SrMgSi in Pnma, (101) surface | DFT (r2SCAN) | ionisation energy: 2.46 eV
wolframite-type MgWO4 in P2/c, (100) surface | r²SCAN+rVV10 | ionisation energy: 5.70 eV
CeSrN₂ (10-14) surface in R-3m | DFT (r2SCAN) | ionisation energy: 3.08 eV
GaBF₄ (110) surface in I-42m | DFT (r2SCAN) | ionisation energy: 7.91 eV
Zn2SnO4 in P4322, (100) surface | DFT (r2SCAN) | ionisation energy: 6.36 eV [experimental value: Zn2SnO4 (Fd-3m): ionisation energy 7.94 eV]
Ho2TeS2 in Immm, (011) surface | DFT (r2SCAN) (remark: 4f levels left out) | ionisation energy: 5.92 eV
AgLuS₂ (101) surface in I4₁/amd | r²SCAN+rVV10 | ionisation energy: 5.03 eV
Ti5Te8 in C2/m, (11-1) surface | DFT (r2SCAN) | ionisation energy: 4.79 eV
AgCd2AlO4 in Pmn21, (110) surface | DFT (r2SCAN) | ionisation energy: 5.88 eV
BiRu2O6 in P-31m, (0001) surface | DFT (r2SCAN) | ionisation energy: 4.26 eV
cristobalite-like GeSe₂ (110) surface in I-42d | r²SCAN+rVV10 | ionisation energy: 5.96 eV
LaCN₂F (010) surface in Cmcm | DFT (r2SCAN) | ionisation energy: 6.12 eV
ScNaSe₂ (10-14) surface in R-3m | r²SCAN+rVV10 | ionisation energy: 5.25 eV
Zn₂CaF₆ (201) surface in Pnma | DFT (r2SCAN) | ionisation energy: 7.37 eV
BiCaO₃ (011) surface in P2₁/c | r²SCAN+rVV10 | ionisation energy: 4.31 eV
AlInN₂ (11-20) surface in P3m1 | r²SCAN+rVV10 | ionisation energy: 5.36 eV
MoTeSe (0001) surface in P-3m1 | r²SCAN+rVV10 | ionisation energy: 5.71 eV
Hg₂MgSe₂S (100) surface in Cmc2₁ | r²SCAN+rVV10 | ionisation energy: 6.18 eV
ZnBaS₂ (101) surface in Pnma | DFT (r2SCAN) | ionisation energy: 4.70 eV
II-Nb₂Ni₄O₉ (100) surface | r²SCAN+rVV10 | ionisation energy: 5.64 eV
wurtzite InAs in P63mc, (10-10) surface | r²SCAN+rVV10 | ionisation energy: 5.09 eV [experimental value: InAs (F-43m): ionisation energy 5.42 eV]
GdB₂O₅H (100) surface in P2₁/c | DFT (r2SCAN) | ionisation energy: 6.78 eV
AlKTe₂ (001) surface in C2/c | r²SCAN+rVV10 | ionisation energy: 5.02 eV
TiNiTeO₆ (110) surface in P4₂nm | DFT (r2SCAN) | ionisation energy: 7.09 eV
PdV2O6 in C2/c, (021) surface | DFT (r2SCAN) | ionisation energy: 6.77 eV
NaK₂BP₂ (10-1) surface in C2/m | DFT (r2SCAN) | ionisation energy: 2.89 eV
Cu₂TlO₂ (010) surface in Pbcm | DFT (r2SCAN) | ionisation energy: 3.72 eV
ZnMgO₂ (11-20) surface in P3m1 | DFT (r2SCAN) | ionisation energy: 5.83 eV
MoMnTeO₆ (001) surface in P2₁2₁2 | r²SCAN+U+rVV10 | ionisation energy: 7.26 eV
MgHg8Cd7O16 in C2/m, (120) surface | DFT (r2SCAN) | ionisation energy: 5.40 eV
BaCaGe in Pnma, (101) surface | DFT (r2SCAN) | ionisation energy: 2.33 eV
Ca₂GeO₄ (111) surface in Pbam | DFT (r2SCAN) | ionisation energy: 4.65 eV